Simulation summary

HfSiO4 (space group I41/amd), N on O's site, charge +2, spin 1/2, about C1 symmetry, nucleus: Si with 4 O at 1.60 to 1.77 Å, 2.57 Å from the atom with the most spin by HSE06 hybrid DFT (remark: a lower, rearranged state exists) → integrated spin magnetization in the atom's Voronoi volume 0.010 electrons, s-projected spin magnetization within the atom's PAW sphere 0.003 electrons, Np↑ − Np↓ in the atom's PAW sphere 0.007 electrons, d-projected spin magnetization within the atom's PAW sphere 0.002 electrons
gaseous Cu(CO)2⁻, triplet, anion of: dicarbonylcopper by ωB97X-D3(BJ) → Cu Hirshfeld charge 0.02 e, Hirshfeld charge on each CO ligand -0.51 e, Hirshfeld spin population on the Cu atom 0.53, Hirshfeld spin density on each carbonyl ligand 0.73